Calculated properties

Ti4N5 [P-1] (slab: large) was studied in RPBE, where its Ead of Cl using RPBE equals -0.84 eV.
The (001) surface of Ni10Ge2BTe3 [Amm2] (slab: large) was studied in RPBE, where its Ead of Cl using RPBE equals -0.79 eV, its ΔE_OH* (RPBE) equals -0.89 eV and its ΔE(*Cl) − ΔE(*OH) (GGA-RPBE) equals 0.09 eV.
the (011) B1 Ni4 Si3 surface [Pm] (slab: large) was studied in RPBE, where its Ead of Cl using RPBE equals -1.28 eV, its ΔE_OH* (RPBE) equals -1.14 eV and its ΔE(*Cl) − ΔE(*OH) (GGA-RPBE) equals -0.14 eV.
Within RPBE, the (100) Bi3 O11 Pd3 surface [Pn-3] is found to have an Ead of Cl using RPBE of 0.28 eV.
the (100) Al6 W1 surface [Cmcm] (slab: large) was studied in RPBE, where its Ead of Cl using RPBE equals -1.39 eV, its ΔE_OH* (RPBE) equals -1.09 eV and its ΔE(*Cl) − ΔE(*OH) (GGA-RPBE) equals -0.29 eV.